DFT results

Within CHGNet 0.3.0 (machine-learned potential), a two-dimensional crystal of germanium diselenide (GeSe2) is found to have a lowest optical phonon frequency at Γ (imaginary shown as negative) of -110.7 1/cm.
Ag5NiSn2 (Pm, no. 6) was studied in PET-OMat-S (machine-learned potential), where its lowest optical phonon frequency at Γ (imaginary shown as negative) equals 21.87 1/cm.
Within PBEsol, InAlPAs (R3m, no. 160) (-1% isotropic strain within the (0001) plane) is found to have a lowest optical phonon frequency at Γ (imaginary shown as negative) of 64.86 1/cm.
CdSiNSb (P3m1, no. 156) (+0.75% [1-100] uniaxial strain) was studied in MACE-MPA-0 (machine-learned potential), where its lowest optical phonon frequency at Γ (imaginary shown as negative) equals 65.91 1/cm.
Within PET-OMat-S (machine-learned potential), MnPdCo2Ni4 (Pmm2, no. 25) is found to have a lowest optical phonon frequency at Γ (imaginary shown as negative) of 128.7 1/cm.
HgZnSSe (P3m1, no. 156) (-0.8% isotropic strain within the (0001) plane) was studied in PBEsol, where its lowest optical phonon frequency at Γ (imaginary shown as negative) equals 16.39 1/cm.
Within LCBOP (force field), diamond (carbon) (+2.4% isotropic strain within the (001) plane) is found to have a lowest optical phonon frequency at Γ (imaginary shown as negative) of 862.9 1/cm.
Within rev-vdW-DF2, BP (P-6m2) is found to have a lowest optical phonon frequency at Γ (imaginary shown as negative) of 42.74 1/cm.